According to r2SCAN+rVV10, Pb5GeO8 (space group P-1) (keeping the SnPb5O8 lattice) has a median energy of the optical transitions of 5.598 eV. According to rVV10, Nb5Se2 (space group I4/mmm) has a lowest optical phonon at the zone centre (negative if imaginary) of 24.09 cm⁻¹. According to SOGGA11, InGa2AlP4 (space group P-42m) has a shear modulus (Hill average) of 35.60 GPa, a Young's modulus (Hill average) of 93.07 GPa, an elastic constant C11 of 111.4 GPa, an elastic constant C12 of 63.93 GPa and an elastic constant C13 of 64.10 GPa. According to PET-OMat-S (machine-learned potential), GaAlB2As4 (space group Ima2) has a longitudinal speed of sound in a polycrystal of 5.859 km/s, a transverse speed of sound in a polycrystal of 3.446 km/s and an elastic Debye temperature of 428.6 K. According to GGA-PBEsol, Nb2GeO6 (space group C2/c) (on the lattice of Nb2SnO6) has a mean electron effective mass of 1.29 electron masses. According to r²SCAN, MnAu9Cu2 (space group P4/mmm) has a volume of 16.5 Å³ per atom. At the SevenNet-l3i5+D3(BJ) (machine-learned potential) level, ZnSc2GeO6 (space group P-3m1) shows an elastic constant C44 of 24.96 GPa and a Poisson's ratio (Hill average) of 0.375. At the r2SCAN+D3(BJ) level, BiAs7S12 (space group Pm) (-0.8% biaxial strain in the (010) plane) shows an energy relative to the unstrained cell of 0.372 meV/atom and a mean in-plane stress, positive in tension of -0.318 GPa.